Calculated properties

r²SCAN+rVV10 run on hydroxylated monoclinic ZrO2(-111), with 2.3 terminal OH, 2.3 bridging OH and 2.3 H2O per nm², reaction O-H* + InMe3 → O-InMe2* + CH4 (first ligand exchange), 1.33 nm² cell finished: length of the new In-O bond in the product = 2.14 Å
r²SCAN+rVV10 run on hydroxylated bixbyite In2O3(111) surface with a bridging OH density of 3.4 nm⁻², reaction O-H* + O-InMe(dmp)* → (O)2In(dmp)* + CH4 (later ligand exchange; following O-H* + InMe2(dmp) → O-InMe(dmp)* + CH4; the grafted In is bonded to one O and one OH of the surface; dmp = 3-dimethylaminopropyl), 1.78 nm² slab cell (remark: may be largely strain) finished: length of the new In-O bond in the product = 2.10 Å